Computed values

Ca4RuIrRh2N4 in Fmmm by r2SCAN -> mean distance from Ru to its 2 nearest neighbours 1.861 Å